DFT results

1. Sr3YRhO6 (R-3c): r2SCAN average atomic basin volume of strontium from Bader analysis 16.2 Å3, average atomic basin volume of yttrium from Bader analysis 12.9 Å3, average atomic basin volume of rhodium from Bader analysis 11.5 Å3, average atomic basin volume of oxygen from Bader analysis 13.9 Å3
2. Sn<sub>4</sub>Pd<sub>4</sub>Ca<sub>3</sub> (Immm): r2SCAN average atomic basin volume of calcium from Bader analysis 14.6 Å3, average atomic basin volume of palladium from Bader analysis 25.1 Å3, average atomic basin volume of tin from Bader analysis 27.7 Å3
3. C<sub>2</sub>H<sub>3</sub>CuN<sub>4</sub>S (P2<sub>1</sub>/c): r²SCAN+rVV10 average atomic basin volume of copper from Bader analysis 13.3 Å3, average atomic basin volume of carbon from Bader analysis 8.0 Å3, average atomic basin volume of nitrogen from Bader analysis 10.8 Å3, average atomic basin volume of hydrogen from Bader analysis 5.5 Å3, average atomic basin volume of sulfur from Bader analysis 23.6 Å3
4. SrPdAlSi2 (I-4m2): r2SCAN average atomic basin volume of strontium from Bader analysis 17.3 Å3, average atomic basin volume of palladium from Bader analysis 21.5 Å3, average atomic basin volume of aluminum from Bader analysis 8.0 Å3, average atomic basin volume of silicon from Bader analysis 23.2 Å3
5. SnInPd<sub>4</sub>La<sub>2</sub> (P-3m1): r2SCAN average atomic basin volume of lanthanum from Bader analysis 21.7 Å3, average atomic basin volume of palladium from Bader analysis 22.0 Å3, average atomic basin volume of indium from Bader analysis 21.4 Å3, average atomic basin volume of tin from Bader analysis 24.2 Å3
6. GaAc<sub>5</sub>Te<sub>8</sub> (I-4): r²SCAN+rVV10 average atomic basin volume of gallium from Bader analysis 24.3 Å3, average atomic basin volume of actinium from Bader analysis 26.5 Å3, average atomic basin volume of tellurium from Bader analysis 41.7 Å3
7. ZrNbRh6 (P63/mmc): r2SCAN average atomic basin volume of zirconium from Bader analysis 11.5 Å3, average atomic basin volume of niobium from Bader analysis 12.3 Å3, average atomic basin volume of rhodium from Bader analysis 15.8 Å3
8. ordered Mg<sub>0.5</sub>Zn<sub>0.5</sub>Br<sub>2</sub> (C2/m): r²SCAN+rVV10 average atomic basin volume of magnesium from Bader analysis 5.8 Å3, average atomic basin volume of zinc from Bader analysis 11.4 Å3, average atomic basin volume of bromine from Bader analysis 34.2 Å3
9. KNaPt(CN)<sub>4</sub>·3H<sub>2</sub>O (Cc): r²SCAN+rVV10 average atomic basin volume of potassium from Bader analysis 20.8 Å3, average atomic basin volume of sodium from Bader analysis 8.7 Å3, average atomic basin volume of platinum from Bader analysis 17.9 Å3, average atomic basin volume of carbon from Bader analysis 10.5 Å3, average atomic basin volume of oxygen from Bader analysis 20.0 Å3, average atomic basin volume of nitrogen from Bader analysis 21.3 Å3
10. Cr<sub>2</sub>Ga<sub>4</sub>O<sub>9</sub> (P-3c1): r²SCAN+U average atomic basin volume of gallium from Bader analysis 7.1 Å3, average atomic basin volume of chromium from Bader analysis 7.7 Å3, average atomic basin volume of oxygen from Bader analysis 11.3 Å3
11. NiKRbH<sub>6</sub> (P3m1): r²SCAN+rVV10 average atomic basin volume of rubidium from Bader analysis 27.4 Å3, average atomic basin volume of potassium from Bader analysis 21.7 Å3, average atomic basin volume of nickel from Bader analysis 11.8 Å3, average atomic basin volume of hydrogen from Bader analysis 10.3 Å3
12. Al<sub>3</sub>Ru<sub>4</sub>B<sub>2</sub> (P4/mmm): r2SCAN average atomic basin volume of ruthenium from Bader analysis 18.1 Å3, average atomic basin volume of aluminum from Bader analysis 5.6 Å3, average atomic basin volume of boron from Bader analysis 7.9 Å3